Calculated properties

Crystal, Method, Remark, Result
reaction Hf(CH3)2Cp2* + H* → Hf(CH3)2(Cp)* + CpH* on Hf/N-terminated HfN(100), rev-vdW-DF2, "the saddle is only one stage's, and another may be higher; DFT didn't follow the whole path", "hafnium-carbon distance in the activated complex (bond being broken) 2.52 Å; TS C···H distance (bond formation) 1.55 Å; transition-state imaginary-mode wavenumber with immobile slab atoms, sign dropped 1245 cm⁻¹; Q_ads^TS (Bader, net) -1.26 e; ZPE difference between transition state and initial state -0.09 eV"
reaction Hf(CH3O)(MeCp)2(CH2)* → Hf(CH3O)(MeCp)2* + CH2* on Si-terminated HfSi(210) (axes b < c < a), rev-vdW-DF2, -, "hafnium-carbon distance in the activated complex (bond being broken) 3.85 Å; transition-state imaginary-mode wavenumber with immobile slab atoms, sign dropped 226 cm⁻¹; Q_ads^TS (Bader, net) -0.65 e; ZPE difference between transition state and initial state -0.07 eV"